{"formula": "unsupported (001) nanosheet comprising 6 cationic layers of orthorhombic Pca21-ZrO2", "case": "polar c axis, 1 NH3 adsorbed on each surface per 27 Å² cell, surfaces labeled by the as-cut polarization", "xc": "r2SCAN+rVV10", "remark": "not checked against measurements; the film left that phase as it relaxed, and what it became depends on the search", "cation layer 1–2 spacing change vs. bulk (layer 1 at the positive polar face) [%]": -10.1, "cation layer 2–3 spacing change vs. bulk (layer 1 at the positive polar face) [%]": 12.1, "cation layer 3–4 spacing change vs. bulk (layer 1 at the positive polar face) [%]": -9.0, "cation layer 4–5 spacing change vs. bulk (layer 1 at the positive polar face) [%]": 12.1, "cation layer 5–6 spacing change vs. bulk (layer 1 at the positive polar face) [%]": -10.1}
{"formula": "a free-standing (001) film of 8 cation layers cut from tetragonal (P42/nmc) Hf0.5Zr0.5O2", "case": "indexed on a 3.6 × 3.6 × 5.2 Å cell, Hf and Zr in alternate planes, with 2 × (O replaced by 2 F) on each face per 26 Å² cell", "xc": "r2SCAN+rVV10", "remark": "not checked against measurements; the film left that phase as it relaxed, and what it became depends on the search", "(d_1,2 − d_bulk)/d_bulk for cation planes numbered from the surface (mean over both sides of the slab) [%]": -1.2, "(d_2,3 − d_bulk)/d_bulk for cation planes numbered from the surface (mean over both sides of the slab) [%]": -2.1, "(d_3,4 − d_bulk)/d_bulk for cation planes numbered from the surface (mean over both sides of the slab) [%]": -1.9, "(d_4,5 − d_bulk)/d_bulk for cation planes numbered from the surface (mean over both sides of the slab) [%]": -2.0}